DFT results

Q: What does r2SCAN+rVV10 give for a-Hf₀.₆₄Ba₀.₃₆Ox (remark: a learned potential made the glass)?
A: The material density is 7.695 g/cc, the modulus of elasticity is 89.048 GPa, the average cation coordination is 6.480, the average bond length is 2.367 Å and the E_form is -3.586 eV/atom.

Task: estimate the r2SCAN+rVV10 result for a-Si-Al-Mg-La-O-N (cation ratio Si:Al:Mg:La = 64:18:11:7, N/(N+O) = 0.25) (remark: a learned potential made the glass).
Answer: material density 3.128 g/cc, modulus of elasticity 117.411 GPa, average cation coordination 4.380, average bond length 1.851 Å and E_form -2.555 eV/atom

Task: estimate the r2SCAN+rVV10 result for a-Ge–Te–S (27 at.% Ge, 23 at.% Te and 50 at.% S) (remark: a learned potential made the glass).
Answer: material density 3.51 g/cc

Task: estimate the r2SCAN+rVV10 result for amorphous Zn46Ga23In17W14 oxide (remark: a learned potential made the glass).
Answer: material density 6.09 g/cc